First-principles data

Q: What does r2SCAN give for hydrogen interstitial (H_i) in a-In-Ga-Zn-O with In:Ga:Zn = 3:2:1 (charge 0, H coordinated by Ga at 1.91 Å and In at 2.43 Å, nearest-neighbour O of H at 2.13 Å) (remark: a learned potential made the glass)?
A: The Bader net charge on hydrogen is -0.12 e.

Task: estimate the r2SCAN result for H migration by the interstitial mechanism in RuO2 in P42/mnm (at the highest saddle for diffusion in three dimensions, H next to 1 O) (remark: run without spin, though r2SCAN would give the crystal moments).
Answer: partial charge on hydrogen from Bader analysis 0.57 e and V_Bader(H) 1.3 Å³

Task: estimate the r2SCAN result for H trapped at a vacancy of N in ZrN in Fm-3m (H next to 6 Zr).
Answer: partial charge on hydrogen from Bader analysis -0.93 e and V_Bader(H) 7.4 Å³

Q: What does r2SCAN give for diffusion of interstitial H in TiSi₂ (titanium disilicide) in #63 (H adjacent to 1 Ti and 3 Si at the highest saddle for diffusion parallel to the (010) plane)?
A: The partial charge on hydrogen from Bader analysis is -0.62 e and the V_Bader(H) is 4.4 Å³.